crystal & case & theory & remark & spin population summed over all Ge atoms [electrons] & spin population summed over all La atoms [electrons] & spin population summed over all O atoms [electrons] \\
\hline
hexagonal lanthanum sesquioxide & Ge_La–Vac_La complex, charge -1, spin 1/2, about C1 symmetry & r²SCAN on HSE06 geometries & this charge is never the stable one & 0.00 & -0.01 & 1.01 \\